formula & space group & system & method & remark & result \\
\hline
α-Ta$_{2}$C & - & molybdenum-on-tantalum substitution, site fraction 1/18 & PBE & - & electronic DOS in a window of about ±0.4 eV centered on the Fermi energy 0.295 states/eV per atom \\
W2MoCrN4 & P-3m1 & O substituting for N (next to 3 Cr and 3 W), 25% O & WC & doubtful & electronic DOS in a window of about ±0.4 eV centered on the Fermi energy 0.574 states/eV per atom \\
ZrNi2 & Fd-3m & - & LDA & - & electronic DOS in a window of about ±0.4 eV centered on the Fermi energy 1.017 states/eV per atom \\
Fe2Co3 & I4/mmm & - & r²SCAN+rVV10 & - & electronic DOS in a window of about ±0.4 eV centered on the Fermi energy 0.447 states/eV per atom; spin polarization near the Fermi level -40.07 %; maximum spin magnetic moment on a single atom 2.956 Bohr magnetons \\
Nb4RuAlC2 & P-3m1 & B substituting for C (site 1 of 3), 8.33% B & LDA & - & electronic DOS in a window of about ±0.4 eV centered on the Fermi energy 0.487 states/eV per atom \\
alpha-AuTi & - & neutral boron in an interstitial position, supercell of 32 atoms & PBE & - & electronic DOS in a window of about ±0.4 eV centered on the Fermi energy 0.614 states/eV per atom \\
Be$_{2}$CaGe$_{2}$ & P4/nmm, no. 129 & neutral beryllium antisite on the germanium site (4-fold site), supercell of 30 atoms & PBE & - & electronic DOS in a window of about ±0.4 eV centered on the Fermi energy 0.185 states/eV per atom \\
VNbCN & R3m & Sb substituting for V, 14.3% Sb & PBE & - & electronic DOS in a window of about ±0.4 eV centered on the Fermi energy 0.470 states/eV per atom \\
Mg$_{2}$Sr & P6$_{3}$/mmc, no. 194 & neutral strontium-site vacancy, supercell of 36 atoms & PBE & - & electronic DOS in a window of about ±0.4 eV centered on the Fermi energy 0.688 states/eV per atom \\
Ti2Ta2NbVC6 & Amm2 & neutral C vacancy (site 5 of 6), 24-atom cell & MS2 & - & electronic DOS in a window of about ±0.4 eV centered on the Fermi energy 0.391 states/eV per atom \\
V5Si3 & P63/mcm & - & PBE & - & electronic DOS in a window of about ±0.4 eV centered on the Fermi energy 0.951 states/eV per atom; spin polarization near the Fermi level 1.14 %; maximum spin magnetic moment on a single atom 0.249 Bohr magnetons \\
Rb & Im$\bar{3}$m, no. 229 & neutral oxygen in an interstitial position, supercell of 32 atoms & PBEsol & - & electronic DOS in a window of about ±0.4 eV centered on the Fermi energy 0.824 states/eV per atom \\
ordered FeSe$_{0.25}$Te$_{0.75}$ & Fmm2, no. 42 & - & PBE & - & electronic DOS in a window of about ±0.4 eV centered on the Fermi energy 0.707 states/eV per atom; spin polarization near the Fermi level 10.43 %; maximum spin magnetic moment on a single atom 1.913 Bohr magnetons \\
C15 Al$_{2}$Sr & - & - & PW91 & - & electronic DOS in a window of about ±0.4 eV centered on the Fermi energy 0.502 states/eV per atom \\
Zr6CN5 & P-3m1 & neutral C interstitial, 36-atom cell & LDA & - & electronic DOS in a window of about ±0.4 eV centered on the Fermi energy 0.288 states/eV per atom \\
rhombohedral Sb & - & substitutional lead, site fraction 1/32 & PBEsol & - & electronic DOS in a window of about ±0.4 eV centered on the Fermi energy 0.271 states/eV per atom \\